near-interface O interstitial at Al<sub>2</sub>O<sub>3</sub> on Al<sub>0.25</sub>Ga<sub>0.75</sub>N(0001), at 3.8 Å from interface 1 into amorphous Al<sub>2</sub>O<sub>3</sub> (Al<sub>0.25</sub>Ga<sub>0.75</sub>N (0001), Ga face, against Al<sub>2</sub>O<sub>3</sub>), q = 0: bonded to 2 Al + 1 O, q = -2: bonded to 3 Al; HSE06 (remark: one site in one model; a metastable level; this method missed its lab check; includes rebonding); Franck–Condon (vertical) charge transition level, -1 → -2, above the Al<sub>0.25</sub>Ga<sub>0.75</sub>N valence band edge 3.78 eV; reorganisation energy released in charge state -2 after vertical charge transition from -1 2.38 eV; configuration coordinate displacement ΔQ for the -1/-2 transition 5.5 amu^½ Å